optB88-vdW//rev-vdW-DF2 predicts that the elementary step Al(CH3)2Cl* + NiCl2* → Al(CH3)2Cl2* + NiCl* on Al-terminated NiAl(100) (remark: this method puts whole depositions too far uphill) has a ΔEr (each adsorbed species calculated separately) of 0.28 eV. optB88-vdW//rev-vdW-DF2 predicts that the reaction AlI3* → AlI2* + I* on Al-terminated θ-CuAl2(001) precovered with 1.1 iPr-amd per nm² (1.83 nm² cell, iPr-amd: N,N'-diisopropylacetamidinate) (remark: the same calculation in rev-vdW-DF2 missed its lab check on clean surfaces' barriers; the surface itself rearranges; the layer rearranges into a higher form than its reference, and a lower one may exist) has a transition-state energy relative to the adsorbed reactant of 0.25 eV and an apparent activation energy relative to the gas-phase reactant of -2.36 eV. RPBE//r2SCAN+rVV10 gives the reaction PH3(g) → PH2* + H* (dissociative adsorption; PH2 goes to the Ga atom and H to the N atom) at two top atoms that face each other across a trough (bare Ga and bare N) on clean GaN (10-10) (periodic surface cell, 1.32 nm²) (remark: not checked against measurements) an energy of adsorption before reaction, with negative values for bound states of -0.42 eV and a reaction energy relative to the separated reactants of -1.28 eV. RPBE ΔSCF on r2SCAN+rVV10 geometries predicts that a surface O atom (bonded to 2 Pt, and to Ru of the adsorbate; 0.3 Å above the adsorbate-free surface's top heavy atom) beside the adsorbed product of the step Ru(dmbd)(CO)3 → Ru(dmbd)(CO)2* + CO* (dmbd = 2,3-dimethylbutadiene) on (111) surface of platinum with 25% of its fcc hollows occupied by oxygen in a 2×2 superstructure (surface coverage 0.94 nm⁻²) (remark: its lab check passed, but had no case like this; the program warned about the relaxation's electronic state; the product may have lower forms) has an O 1s BE (vs. EF, one-point calibration to experiment) of 529.70 eV. HISS predicts that an Al-site vacancy (V(Al)) in B3 aluminum arsenide (overall spin moment 1 μB when the defect charge is -2, 0 μB when it is -3) (remark: such barriers missed their lab check, and real ones can be far lower) has a height of the crossing point above the initial-state minimum in the configuration coordinate diagram, electron capture at q = -2 of 0.08 eV, a Marcus electron-capture barrier, q = -2 of 0.09 eV and a ΔEb for h⁺ capture (Marcus), initial charge state -3 of 1.06 eV. r2SCAN gives a vacancy–Te defect pair (V(As)–Te(As)) in zinc-blende gallium arsenide (overall spin moment 1 μB when the defect charge is +1, 0 μB when it is 0) (remark: one charge is never the lowest (negative U); other motions may carry the capture; one vibration describes it poorly; from an extrapolated curve; such barriers missed their lab check, and real ones can be far lower) a Marcus electron-capture barrier, q = +1 of 0.09 eV. r2SCAN+rVV10 on rescaled PBEsol geometries predicts that the ledge along [1-12] on the (110)-oriented surface of cubic Ir (iridium) in Fm-3m (not reconstructed, height of one monolayer) (remark: not checked against measurements; not converged with the slab's thickness or the k-mesh; fitted to a few narrow terraces) has a step interaction parameter A (E_int/L = A/w² for step length L and terrace width w) of 523 meV Å. HSE06 on r2SCAN geometries gives an O atom (bonded to 2 Ga and 1 Zn; 3.95 Å from the defect) at an O vacancy holding one H (charge +1; as H on metal; the missing O was bonded to 2 Ga and 1 Zn; nearest metals Ga at 1.7 Å, Zn at 2.1 Å, Ga at 2.4 Å, Zn at 3.5 Å and Zn at 3.6 Å) in In-Ga-Zn oxide (amorphous, 1:1:2 metal atomic ratio) (remark: such values missed their lab check; a learned potential made the glass) a ¹⁷O NMR quadrupolar coupling parameter C_Q of 5.96 MHz. r2SCAN+rVV10 predicts that a Re monomer on W(100) (remark: this method missed its lab check on barriers; the slab's magnetism may be an artefact) has a lowest-barrier direction's hop activation energy of 2.393 eV, an activation energy for adatom hopping in the second easiest direction of 2.405 eV and an exchange diffusion barrier with a surface atom of 2.165 eV. HSE06 gives a substitutional Y impurity at the Zn site (Y(Zn)) in cubic Zn7MgSe8 in F-43m (ordered alloy, Wyckoff position 4b, coordinated by 4 Se at an average distance of 2.47 Å) (remark: this method missed its lab check) a q_max (stable charge states) of 1 e and a lowest stable charge state q of 0.00 e. RPBE//rev-vdW-DF2 predicts that CHOH* on Ru(10-15) at an acac precoverage of 1.8 nm⁻² (1.69 nm² cell, acac: acetylacetonate) (remark: the same calculation in rev-vdW-DF2 missed its lab check on clean surfaces; the clean surface's cell may differ in width) has a change in adsorption energy relative to the clean surface (positive = weaker binding) of 0.06 eV. r2SCAN+rVV10 gives a metal–ferroelectric–metal stack (P4mm PbTiO3 (001) film, NiAl (001) electrodes with Ni termination, short-circuited) (16 cation planes, TiO2/PbO terminated (bottom/top), CsCl-type NiAl electrodes strained to the film, abrupt monodomain model) (remark: not checked against measurements; carriers spilled into the film in r2SCAN+rVV10, so barriers and fields reflect a pinned band edge, not the interface; such voltages were far off in lab checks, mostly with the wrong sign) a built-in potential at zero displacement field (top minus bottom electron barrier) of 0.57 V. HSE06 predicts that a Zn–Ca defect pair (Zn(Al)–Ca(Al)) in alpha-alumina (charge -1, spin 1/2, about C1 symmetry, nucleus: O with 2 Al at 1.84 to 1.90 Å, 1 Zn at 2.04 Å and 1 Ca at 2.12 Å, 2.2 Å from the atom with the most spin) has a local p-channel spin population (PAW-sphere projection) of 0.366 electrons. ωB97M-V/SMD//B3LYP-D4 with 12 explicit outer waters gives [Ni(NH2OH)(OH)(H2O)4]+ (solvent: water) (octahedral, triplet, ligand bound by 1 amine N, protonated at O on N; ligand, in any protonation state: hydroxylamine) a sum of IAO charges on the outer-shell water molecules of 0.16 e. r2SCAN+rVV10 on rev-vdW-DF2 geometries gives an ordered monolayer of the thiol C6H6S (R-SH → RS* + ½ H2, R = phenyl) on clean Ni(111) (4.81 molecules/nm², 2 per cell) (remark: this kind of calculation missed its lab check; such changes were mostly too negative) a work function change upon coating of -1.80 eV. r2SCAN+rVV10 gives the ligand transfer F* + BCl3 → Cl* + BFCl2, which hands Cl to a top Hf atom (originally bonded to 6 F; already with 1 Cl in place of as many F) on HfF4(100) surface (1.52 nm^2 surface supercell) (remark: not checked against measurements) an energy of adsorption before the reaction step (negative if bound) of -0.62 eV, a reaction energy from the separated reactants to the separated products of -0.07 eV, an energy of the adsorbed products relative to the separated reactants, before desorption of -0.47 eV and an E_des(product) of 0.40 eV. HSE06 on r2SCAN+rVV10 geometries gives antipolar orthorhombic (Pbca) ZrO2 doped with 6.25 cat.% Sn (on a (001) polar-phase template at +2% epitaxial strain, in its own energetically favored orientation, one Zr30Sn2O64 quasirandom configuration) (remark: not checked against measurements) an energy relative to the polar orthorhombic Pca2_1 film of 5.2 meV per formula unit. r2SCAN + harmonic transition-state theory gives H(i) migration in tetragonal Ta (tantalum) in P4_2/mnm (quantum tunneling not included, unspecified crystallographic direction) (remark: this method missed its lab check on activation energies) a diffusivity of deuterium relative to protium at 100 °C of 0.82, a diffusivity of deuterium relative to protium at 400 °C of 0.77 and a diffusivity of deuterium relative to protium at 800 °C of 0.73. r2SCAN+rVV10 gives the reaction O-H* + O-Zr(NEt2)3* → (O)2Zr(NEt2)2* + HNEt2 (later ligand exchange; following O-H* + Zr(NEt2)4 → O-Zr(NEt2)3* + HNEt2; the grafted Zr is bonded to one O of the surface) on amorphous SiO2 with 4.1 OH per nm² (1.45 nm² cell) (remark: one patch of a glass that a learned potential made; charges from the smooth valence density) a Bader charge on the reacting O atom in the transition state of -1.52 e, a Bader charge on the reacting H atom in the transition state of 0.59 e, a Bader charge on the reacting Zr atom in the transition state of 2.39 e and a Bader charge on the reacting N atom in the transition state of -1.28 e. r2SCAN gives an O atom (bonded to 2 Ga and 1 Zn; to 2 Ga and 2 Zn without the defect; 2.70 Å from the defect) at interstitial H (charge -1; as a hydroxyl; nearest metals Zn at 2.4 Å, Ga at 2.4 Å, Ga at 2.6 Å, Ga at 2.8 Å and Zn at 3.1 Å) in In-Ga-Zn oxide (amorphous, 1:3:6 metal atomic ratio) (remark: not checked against measurements; a learned potential made the glass; metals trap two of the electrons, and in HSE06 such forms are almost never as stable as charge +1; without the cell's charged background, about 0.2 eV higher per unit of positive charge; with the core hole its sign may differ) an O 1s binding energy shift in the initial-state approximation, relative to the O mean in the pristine film of 0.09 eV and an initial-state contribution to the O 1s binding energy shift, referenced to the same atom with no defect present of -0.96 eV. PBEsol + harmonic transition-state theory on rescaled r2SCAN geometries and vibrations predicts that F(i) migration in orthorhombic ZrSi2 (zirconium disilicide) in Cmcm (parallel to [100] (fastest direction), F2 pressure of 1 bar, dilute-solution approximation, ignoring compound precipitation) (remark: not checked against measurements; beyond the dilute limit, so only a formal value) has a log10 P (permeability in atoms/m/s, T = 100 °C) of 18.5 and a log10 P (permeability in atoms/m/s, T = 400 °C) of 18.4. HSE06 gives a substitutional Rh impurity at the In site (Rh(In)) in rhombohedral ZnInGaO4 (indium gallium zinc oxide) in R3m (ordered host, defect in charge state 0) a smallest eigenvalue of the on-site force-constant matrix of Rh of 28.3 eV/Å², an on-site force constant of Rh along the intermediate principal axis of 31.8 eV/Å² and a Rh self-force constant along the stiffest principal axis of 31.8 eV/Å². PBEsol gives the band of the C-C stretch of CH bonded to two C and Co (mixed with the bend of CH bonded to two C and Co; the higher in wavenumber of 2 such; 2 modes per cell) at the reacting site after the step CoCp(CO)2 → Co(C5H5)(CO)* + CO* on clean Rh(111) (supercell cross-section 1.0 nm²) (remark: the product may have lower forms) a d_avg of the bonds involved in the stretching mode of 1.429 Å. r2SCAN predicts that K migration by the vacancy mechanism in VN in P-6m2 (on V's site, paired with a vacancy of V) (remark: not checked against measurements; a structure wasn't relaxed in its final electronic state; activation energies built on it missed their lab check) has a migration barrier within the (001) plane of 2.82 eV, an Em (3D), upper bound of 3.07 eV and an E_saddle,max (solute hops) − E_min (solute–vacancy pair) of 0.44 eV. r2SCAN gives the fcc Cu Σ27(115)[1-10] symmetric tilt grain boundary with a solute F atom (Γ = 1/1.00 atoms/nm²) (remark: this method missed its lab check) an E_seg at the most favorable segregation site, relative to a substitutional site in bulk Cu (negative if bound) of -0.38 eV. r2SCAN+rVV10 predicts that an N atom (in a molecule with no bond to the surface; bonded to H and 2 C) of intact adsorbed pyrrole on amorphous HfO2 with 6.7 OH per nm² (coverage 0.84 per nm²) (remark: one small patch, and a learned potential made the glass) has a bonded N–H distance of 1.01 Å, a distance from N to its nearest bonded C neighbour of 1.36 Å, a max. N-C bond distance of 1.37 Å and a vertical distance above the highest heavy atom of the adsorbate-free surface of -0.3 Å. r2SCAN predicts that an O atom (neighbours Ga at 1.85 Å (which has 4 O), Ga at 1.92 Å (5 O), Ga at 1.95 Å (4 O); 3.72 Å from the defect) at interstitial H (charge -1; as H on metal; nearest metals In at 1.9 Å, Ga at 1.9 Å, Zn at 2.6 Å, Ga at 2.8 Å and Zn at 3.1 Å) in In-Ga-Zn oxide (amorphous, 1:4:1 metal atomic ratio) (remark: not checked against measurements; a learned potential made the glass; usually not the lowest form at this charge; includes a lasting rearrangement of the glass; without the cell's charged background, about 0.2 eV higher per unit of positive charge; with the core hole its sign may differ) has an O 1s binding energy shift in the initial-state approximation, relative to the O mean in the pristine film of -0.19 eV and an initial-state contribution to the O 1s binding energy shift, referenced to the same atom with no defect present of -0.47 eV. PBEsol predicts that the band of the bend of NH bonded to two Si (mixed with the antisymmetric Si-N stretch of NH bonded to two Si; one mode per cell) at the reacting site after the step N-H* + Hf(OMe)4 → N-Hf(OMe)3* + MeOH on β-Si3N4(0001) with NH2 and NH coverages of 6.0 and 6.0 nm⁻² (supercell cross-section 1.5 nm²) (remark: not checked against measurements; the product may have lower forms; rough, from few k-points) has an absolute IR intensity A per cell (E ∥ surface, both directions summed) of 160 km/mol. r2SCAN ΔSCF gives an In atom (with a share of the trapped electrons; neighbours O at 2.18, 2.19, 2.29 and 2.58 Å; nearest metal Zn at 2.72 Å; 2.22 Å from the defect) at an O vacancy holding one H (charge -1; as H on metal; the missing O was bonded to 2 In and 2 Zn; nearest metals Zn at 1.9 Å, In at 2.2 Å, In at 2.3 Å, Zn at 2.3 Å and Zn at 3.0 Å) in In-Ga-Zn oxide (amorphous, 3:1:1 metal atomic ratio) (remark: not checked against measurements; a learned potential made the glass; it may ionize in a larger cell; metals trap two of the electrons, and in HSE06 such forms are almost never as stable as charge +1; without the cell's charged background, about 0.2 eV higher per unit of positive charge) an In 3d core-level binding energy shift relative to the In average in the defect-free film of -0.66 eV. r2SCAN predicts that a Ga atom (neighbours O at 1.79, 1.82 and 1.84 Å; H at 1.63 Å; nearest metal In at 3.06 Å; 1.63 Å from the defect) at interstitial H (charge -1; as H on metal; nearest metals Ga at 1.6 Å, In at 1.9 Å, Ga at 2.9 Å, Ga at 3.3 Å and In at 3.6 Å) in amorphous indium-gallium oxide (1:2 In:Ga) (remark: not checked against measurements; a learned potential made the glass; usually not the lowest form at this charge; without the cell's charged background, about 0.2 eV higher per unit of positive charge; with the core hole its sign may differ) has a Ga 1s binding energy shift in the initial-state approximation, relative to the Ga mean in the pristine film of -0.32 eV and an initial-state contribution to the Ga 1s binding energy shift, referenced to the same atom with no defect present of 0.11 eV. r2SCAN ΔSCF predicts that a N–Ge defect pair (N(O)–Ge(La)) in hexagonal lanthanum oxide in P-3m1 (charge 0, on the O site with 4 La at 2.37 to 2.45 Å, atom: N with 1 Ge at 1.80 Å and 3 La at 2.49 to 2.67 Å, part of the defect) (remark: such values missed their lab check) has a N 1s binding energy minus that of nitrogen substituting for oxygen in charge state -1 of 1.20 eV, an initial-state term of ΔEB(N 1s) (reference: N on the O site, defect charge -1) of 0.99 eV and a core-hole screening contribution to the N 1s binding-energy shift with respect to substitutional N_O with charge -1 of 0.21 eV. r2SCAN with HSE06 band edges gives a substitutional Cr impurity at the B site (Cr(B)) in monoclinic Al7BN8 in Cm (atomically ordered alloy, growth limit most favourable to defect formation, chromium and boron chemical potentials of -0.72 and -1.72 eV, respectively, measured from the elements) (remark: the host itself is unstable; the chemical potentials are unsure; not checked against measurements) an E_f(q = +2, EF = E_VBM) of -3.67 eV, an E_f(q = +1, EF = E_VBM) of -3.21 eV, an E_f(q = 0, EF = E_VBM) of -0.83 eV, an E_f(q = -1, EF = E_VBM) of 2.54 eV, an E_f(q = -2, EF = E_VBM) of 7.25 eV and an E_f(q = -3, EF = E_VBM) of 12.68 eV.